{"formula": "thermal ALD of Mo3Si on Si-terminated Mo3Si(110) using MoO2Cl2, SiCl4 and H2 in sequence", "case": "doses: 10 Pa for 2 s then 100 Pa for 10 s then 100 Pa for 10 s, with 5 s purges", "xc": "a mean-field microkinetic model on optB88-vdW//rev-vdW-DF2 (worse than guessing on published processes)", "remark": "this model missed its lab check; saturation is unsure, as dense layers rebuild the surface; etching, with solid SiO2 favoured; that may be false, as this functional puts deposition too far uphill; etching may be this functional's error", "net Mo growth per cycle (400 °C) [atoms/nm²]": -0.58, "net Si growth per cycle (400 °C) [atoms/nm²]": -0.19}
{"formula": "thermal ALD cycle MoOCl3 / purge / SiH4 / purge for Mo on Mo(110)", "case": "doses: 10 Pa for 2 s then 100 Pa for 10 s, with 5 s purges", "xc": "a mean-field microkinetic model on optB88-vdW//rev-vdW-DF2 (worse than guessing on published processes)", "remark": "this model missed its lab check; some by-products' volatility is assumed; saturation is unsure, as dense layers rebuild the surface; self-limited growth, with solid SiO2 favoured", "net Mo growth per cycle (300 °C) [atoms/nm²]": 7.9, "net Mo growth per cycle (400 °C) [atoms/nm²]": 8.1}
{"formula": "thermal-mode ALD of MoSi2, step 1 MoI4, step 2 SiH2I2, on the Si-terminated tetragonal MoSi2(112) growth surface", "case": "doses: 10 Pa for 2 s then 100 Pa for 10 s, with 5 s purges", "xc": "a mean-field microkinetic model on optB88-vdW//rev-vdW-DF2 (worse than guessing on published processes)", "remark": "this model missed its lab check; growth from the precursor alone may be false; some by-products' volatility is assumed; saturation is unsure, as dense layers rebuild the surface; self-limited growth; the amount may depend on the film's assumed reach", "net Mo growth per cycle (200 °C) [atoms/nm²]": 8.1, "net Si growth per cycle (200 °C) [atoms/nm²]": 16, "net Mo growth per cycle (300 °C) [atoms/nm²]": 16, "net Si growth per cycle (300 °C) [atoms/nm²]": 33, "net Mo growth per cycle (400 °C) [atoms/nm²]": 29, "net Si growth per cycle (400 °C) [atoms/nm²]": 58}